At the DFT-PBE level, Al3Ga2InSb6 (C2) shows a density of 4.744 g/cm³, a mean distance to the nearest neighbour of 2.705 Å, a lattice constant a of 14.05 Å, a lattice constant b of 6.286 Å, a lattice constant c of 8.902 Å and a β of the conventional cell of 108.4 °.

At the DFT-PBE level, ordered Cd0.375Mg0.125Zn0.5S0.625Se0.375 (Cm) shows a density of 4.424 g/cm³, a mean distance to the nearest neighbour of 2.439 Å, a lattice constant a of 27.60 Å, a lattice constant b of 4.054 Å, a lattice constant c of 7.071 Å and a β of the conventional cell of 104.5 °.

In the lab, S (S8 molecular solid, Fddd) shows a density of 2.07 g/cm³ (298 K). At the PBE+D3(BJ) level, S (P3221) shows a density of 2.282 g/cm³, a mean distance to the nearest neighbour of 2.087 Å, a lattice constant c of 4.433 Å and a mean distance from S to its 2 nearest neighbours of 2.087 Å.

At the DFT-PBEsol level, ordered Hf0.25Zr0.5Ti0.25O2 (I-42m) shows a density of 6.859 g/cm³, a mean distance to the nearest neighbour of 1.979 Å, a lattice constant a of 5.014 Å, a lattice constant c of 10.34 Å, a mean distance from Zr to its 4 nearest neighbours of 2.050 Å and a mean distance from Ti to its 4 nearest neighbours of 1.854 Å.

At the DFT-r2SCAN level, ordered CdTe0.25S0.25Se0.5 (Cm) shows a density of 5.397 g/cm³, a mean distance to the nearest neighbour of 2.629 Å, a lattice constant a of 16.14 Å, a lattice constant b of 4.377 Å, a lattice constant c of 7.558 Å and a β of the conventional cell of 117.9 °.

According to DFT-PBEsol, Sc3In2GaN6 (P3m1) has a density of 5.124 g/cm³, a mean distance to the nearest neighbour of 2.068 Å, a lattice constant a of 3.504 Å, a mean distance from In to its 4 nearest neighbours of 2.149 Å and a mean distance from Ga to its 4 nearest neighbours of 2.041 Å.

At the DFT-PBEsol level, ordered Mg0.5Zn0.5Ni2O4 (I-4) shows a density of 5.495 g/cm³, a mean distance to the nearest neighbour of 1.898 Å, a lattice constant a of 5.823 Å, a lattice constant c of 8.065 Å, a mean distance from Mg to its 4 nearest neighbours of 1.967 Å and a mean distance from Zn to its 4 nearest neighbours of 1.964 Å.

At the DFT-PBE level, ordered Hf0.25Zr0.75N (Pm-3m) shows a density of 8.778 g/cm³, a mean distance to the nearest neighbour of 2.291 Å, a lattice constant a of 4.581 Å, a mean distance from Zr to its 6 nearest neighbours of 2.291 Å and a mean distance from Hf to its 6 nearest neighbours of 2.291 Å.

At the DFT-PBEsol level, Ta3CP2 (R32) shows a density of 12.05 g/cm³, a mean distance to the nearest neighbour of 2.411 Å, a lattice constant a of 5.588 Å, a lattice constant c of 9.433 Å, a mean distance from P to its 6 nearest neighbours of 2.470 Å and a mean distance from C to its 6 nearest neighbours of 2.388 Å.

At the DFT-r2SCAN level, ordered Sr0.5Ca0.5Pb3 (P4/mmm) shows a density of 9.270 g/cm³, a mean distance to the nearest neighbour of 3.462 Å, a mean distance from Sr to its 12 nearest neighbours of 3.545 Å and a mean distance from Ca to its 12 nearest neighbours of 3.484 Å.

According to DFT-PBE, HfSnC2 (Cm) has a density of 8.218 g/cm³, a mean distance to the nearest neighbour of 2.185 Å, a lattice constant a of 6.287 Å, a lattice constant b of 10.94 Å, a lattice constant c of 5.660 Å and a β of the conventional cell of 90.06 °.

According to rVV10, ordered GeS0.25Te0.25Se0.5 (Pm) has a density of 4.896 g/cm³, a mean distance to the nearest neighbour of 2.584 Å, a lattice constant a of 4.581 Å, a lattice constant b of 3.974 Å, a lattice constant c of 11.33 Å and a β of the conventional cell of 90.59 °.

According to DFT-r2SCAN, Mg2CdZnTeSO2 (Pm) has a density of 4.590 g/cm³, a mean distance to the nearest neighbour of 2.154 Å, a lattice constant a of 6.122 Å, a lattice constant b of 3.886 Å, a lattice constant c of 6.359 Å and a β of the conventional cell of 91.00 °.

At the DFT-PBE level, ZrHO (F-43m) shows a density of 5.674 g/cm³, a mean distance to the nearest neighbour of 2.175 Å, a mean distance from H to its 4 nearest neighbours of 2.175 Å and a mean distance from O to its 4 nearest neighbours of 2.175 Å.

At the DFT-PBE level, ZrHfPbSrO6 (R3m) shows a density of 7.505 g/cm³, a mean distance to the nearest neighbour of 2.155 Å, a lattice constant a of 5.888 Å, a lattice constant c of 14.61 Å and a mean distance from Pb to its 3 nearest neighbours of 2.503 Å.

According to DFT-PBE, GaInO3 (R3c) has a density of 6.753 g/cm³, a mean distance to the nearest neighbour of 1.997 Å, a lattice constant a of 5.318 Å, a lattice constant c of 14.01 Å and a mean distance from In to its 6 nearest neighbours of 2.200 Å.

Measurements on KNbO3 (Amm2) find a density of 4.59 g/cm³ (298 K). According to DFT-PBE, rhombohedral KNbO3 (R3m) has a density of 4.453 g/cm³, a mean distance to the nearest neighbour of 2.069 Å, a lattice constant a of 5.737 Å, a lattice constant c of 7.065 Å and a mean distance from K to its 6 nearest neighbours of 2.826 Å.

At the DFT-PBEsol level, ordered InSb0.75P0.25 (P-43m) shows a density of 5.520 g/cm³, a mean distance to the nearest neighbour of 2.683 Å, a lattice constant a of 6.361 Å, a mean distance from P to its 4 nearest neighbours of 2.609 Å and a mean distance from Sb to its 4 nearest neighbours of 2.806 Å.

According to DFT-PBEsol, ordered Cd0.5Hg0.5ZnPBr0.5Cl0.5 (Cm) has a density of 5.136 g/cm³, a mean distance to the nearest neighbour of 2.407 Å, a lattice constant a of 11.32 Å, a lattice constant b of 8.155 Å, a lattice constant c of 10.36 Å and a β of the conventional cell of 122.9 °.

At the DFT-PBE level, SnHfS4 (Imma) shows a density of 4.885 g/cm³, a mean distance to the nearest neighbour of 2.569 Å, a lattice constant a of 7.338 Å, a lattice constant b of 7.423 Å, a lattice constant c of 10.62 Å and a mean distance from Hf to its 6 nearest neighbours of 2.573 Å.

At the DFT-PBE level, ordered In0.25Ga0.5Al0.25P (Pm) shows a density of 3.788 g/cm³, a mean distance to the nearest neighbour of 2.405 Å, a lattice constant a of 6.881 Å, a lattice constant b of 3.971 Å, a lattice constant c of 6.892 Å and a β of the conventional cell of 109.4 °.

At the DFT-PBEsol level, ordered Mg0.5Cd0.5ZrNi2In (Amm2) shows a density of 7.871 g/cm³, a mean distance to the nearest neighbour of 2.576 Å, a lattice constant a of 3.443 Å, a lattice constant b of 9.624 Å, a lattice constant c of 9.977 Å and a mean distance from Mg to its 6 nearest neighbours of 2.699 Å.

According to DFT-PBE, Ga3In3TeSe5 (Pm) has a density of 6.014 g/cm³, a mean distance to the nearest neighbour of 2.848 Å, a lattice constant a of 7.087 Å, a lattice constant b of 4.131 Å, a lattice constant c of 10.15 Å and a β of the conventional cell of 90.40 °.

According to DFT-PBE, Li4AgNa3Se4 (P-43m) has a density of 3.253 g/cm³, a mean distance to the nearest neighbour of 2.771 Å, a lattice constant a of 6.429 Å, a mean distance from Na to its 4 nearest neighbours of 2.796 Å and a mean distance from Ag to its 4 nearest neighbours of 2.747 Å.

At the DFT-PBE level, AlBiGaScO6 (R3) shows a density of 6.591 g/cm³, a mean distance to the nearest neighbour of 1.997 Å, a lattice constant a of 5.350 Å, a lattice constant c of 13.62 Å, a mean distance from Ga to its 6 nearest neighbours of 2.034 Å and a mean distance from Bi to its 6 nearest neighbours of 2.389 Å.

At the DFT-PBE level, ordered GaAs0.25P0.75 (P-43m) shows a density of 4.309 g/cm³, a mean distance to the nearest neighbour of 2.402 Å, a lattice constant a of 5.563 Å, a mean distance from As to its 4 nearest neighbours of 2.452 Å and a mean distance from P to its 4 nearest neighbours of 2.395 Å.

According to DFT-PBE, In3TlCs4I8 (P-3m1) has a density of 4.183 g/cm³, a mean distance to the nearest neighbour of 3.666 Å, a lattice constant a of 10.35 Å, a lattice constant c of 8.962 Å, a mean distance from Tl to its 6 nearest neighbours of 3.608 Å and a mean distance from In to its 6 nearest neighbours of 3.594 Å.

According to DFT-PBEsol, Ba4F4ICl3 (I4mm) has a density of 4.888 g/cm³, a mean distance to the nearest neighbour of 2.853 Å, a lattice constant a of 6.270 Å, a lattice constant c of 14.84 Å, a mean distance from I to its 18 nearest neighbours of 3.794 Å and a mean distance from Cl to its 18 nearest neighbours of 3.742 Å.

At the DFT-PBEsol level, Sc6Ga2BAl3N12 (P31m) shows a density of 3.865 g/cm³, a mean distance to the nearest neighbour of 1.894 Å, a lattice constant a of 5.650 Å, a lattice constant c of 10.40 Å, a mean distance from Ga to its 4 nearest neighbours of 2.049 Å and a mean distance from B to its 4 nearest neighbours of 1.672 Å.

At the DFT-PBEsol level, ordered BaZr0.5Ti0.5O3 (P4/mmm) shows a density of 6.229 g/cm³, a mean distance to the nearest neighbour of 2.178 Å, a lattice constant a of 5.755 Å, a lattice constant c of 4.102 Å and a mean distance from Ba to its 8 nearest neighbours of 2.884 Å.

According to DFT-PBEsol, ordered BaTe0.25S0.75 (Pm-3m) has a density of 4.647 g/cm³, a mean distance to the nearest neighbour of 3.256 Å, a lattice constant a of 6.513 Å, a mean distance from S to its 6 nearest neighbours of 3.256 Å and a mean distance from Te to its 6 nearest neighbours of 3.256 Å.

According to DFT-PBEsol, AuAgCs2O2 (Fmmm) has a density of 6.372 g/cm³, a mean distance to the nearest neighbour of 2.320 Å, a lattice constant a of 6.138 Å, a lattice constant b of 14.04 Å, a lattice constant c of 14.58 Å and a mean distance from Au to its 2 nearest neighbours of 2.012 Å.